Calculated properties

GAM run on Cu2HgS4Si (Pmn21), bismuth atom occupying a mercury lattice site (BiHg), 1 of 4 replaced (remark: doubtful: a missing or small moment may come from starting with too little spin, or none) finished: computed widest DOS gap near the Fermi level E_F = 0.934 eV, computed HOMO-LUMO energy gap ΔE_HL = 0.000 eV
PBEsol+DMFT run on Co2Ge3O8 (C2/m) finished: computed band gap E_g = 3.44 eV
DFT-PBEsol run on La2TiIr3Si4 (C222), In substituting for Si (site 2 of 3), 1 in 12 finished: substitution energy E_sub = 1.79 eV
DFT-PBEsol run on Al6Fe5 (Immm), (0 0 1) facet, 17.7 Å slab finished: net magnetization = 0.44 μB per atom
DFT-PBEsol run on CaY3 (P63/mmc), (0001) facet, 11.4 Å slab finished: density of states within about 0.2 eV of the Fermi energy = 2.609 states/eV per atom
r2SCAN+SOC run on Pd5Rh (P4/mmm), (1 0 1) facet, 8.0 Å slab finished: density of states within about 0.2 eV of the Fermi energy = 2.007 states/eV per atom
DFT-r2SCAN run on AsInS4 (I-4), phosphorus atom occupying an arsenic lattice site (PAs), 1 of 5 replaced finished: lattice parameter along the a axis = 5.808 Å, c-axis lattice parameter = 9.258 Å, doped-site bond distance d_avg, averaged over the 4 nearest neighbours = 2.045 Å, change in cell volume per atom = -1.154 %
DFT-HSE06 run on BeCl3Tl (C2/m), (1 1 0) facet, 20.4 Å slab finished: electron affinity χ = 2.32 eV